Computed values

| Formula | Symmetry | Theory | Remark | Result |
|---|---|---|---|---|
| TaWO₅ | C2/c, No. 15 | r2SCAN+U | has imaginary modes | min. phonon freq. (imag. as negative) -79 cm-1; high-frequency edge of the phonon DOS 1003 cm-1 |
| Ba2MnPdO6 | R-3m | r2SCAN+U | has imaginary modes | min. phonon freq. (imag. as negative) -109 cm-1; high-frequency edge of the phonon DOS 688 cm-1 |
| Y₂GeMoO₈ | I4̄, No. 82 | r2SCAN | has imaginary modes | min. phonon freq. (imag. as negative) -44 cm-1; high-frequency edge of the phonon DOS 885 cm-1; frequency of the uppermost LO branch as q → 0 885 cm-1 |
| InTeS | P21/c | r2SCAN+rVV10 | has imaginary modes | min. phonon freq. (imag. as negative) -22 cm-1 |
| AgZnF₃ | P4/mbm, No. 127 | r2SCAN | has imaginary modes | min. phonon freq. (imag. as negative) -53 cm-1; high-frequency edge of the phonon DOS 517 cm-1; frequency of the uppermost LO branch as q → 0 489 cm-1 |
| In(O2)F4 | C2/m | r2SCAN+rVV10 | has imaginary modes | min. phonon freq. (imag. as negative) -83 cm-1; high-frequency edge of the phonon DOS 1795 cm-1 |
| Ba₂Ti₃Se₈ | C2/m, No. 12 | r2SCAN+rVV10 | has imaginary modes | min. phonon freq. (imag. as negative) -15 cm-1; high-frequency edge of the phonon DOS 312 cm-1; frequency of the uppermost LO branch as q → 0 312 cm-1 |
| CsAlBr₄ | Pnma, No. 62 | r2SCAN+rVV10 | has imaginary modes | min. phonon freq. (imag. as negative) -10 cm-1; high-frequency edge of the phonon DOS 438 cm-1; frequency of the uppermost LO branch as q → 0 438 cm-1 |